DFT results

At the B3PW91 level, Ag substituting for Cu in stannite Cu2HgSnSe4 [I-42m] (1 in 8) shows a computed widest gap near the Fermi level of 0.484 eV and a computed gap between filled and empty levels of 0.484 eV. As measured, undoped Cu2HgSnSe4 (stannite, I-42m) has a band gap of 0.17 eV (300 K, direct).
According to RS-DDH, Na2ScSbS4 [P2/m] has a computed band gap of 2.2 eV.
At the r²SCAN level, rhombohedral Ni3InSnS2 [R-3m] shows a lattice constant a of 5.396 Å and a lattice constant c of 13.34 Å.
At the HSE level, a neutral bismuth-on-magnesium antisite defect in monoclinic Na3Mg2BiO6 [C2/m] (36-atom supercell) shows a computed widest gap near the Fermi level of 1.664 eV, a computed gap between filled and empty levels of 0.973 eV, a net spin moment of the cell of 1 μB and a largest spin moment on one atom of 0.160 μB.
At the RPA@PBEsol level, TiVIn [I4mm] (remark: doubtful: it includes the strain energy of another functional's geometry) shows an energy of mixing from V2In and Ti2In in the I4/mmm structure of 40.25 meV/atom.
At the BEEF-vdW level, Sc substituting for Ti (next to 7 Co and 7 Ti) in Ti4Co3 [R-3] (1 in 16) (remark: doubtful: it includes the strain energy of another functional's geometry) shows a substitution energy of 0.2 eV.
At the r²SCAN level, monoclinic Be2Cu4SnGeS8 [C2] shows a computed band gap of 1.1 eV.
According to HISS, tetragonal Ca6GaAl(100) surface [I4/mmm] (film thickness 5.2 Å) has a work function of 2.9 eV.
At the CHGNet 0.3.0 (machine-learned potential) level, trigonal In3AlN3P(11-20) surface [P3m1] (film thickness 8.9 Å) shows a surface energy of 0.3 J/m².
According to HSE, antimony replacing silicon in orthorhombic SiBi3S6 [Cmc2_1] (substitution level 1/4) has a substitution energy of 0.3 eV.
At the SCAN+rVV10 level, the (110) surface of Rb3TaSe2Po2 [Fmm2] (12.7 Å film) (remark: doubtful: it includes the strain energy of another functional's geometry) shows a surface energy of 0.2 J/m².
At the HSE level, a neutral molybdenum-on-titanium antisite defect in hexagonal TiMoCN [P6_3mc] (32-atom cell, chemical potentials of the pure elements) (remark: doubtful: it includes the strain energy of another functional's geometry) shows a defect formation energy of 1.2 eV.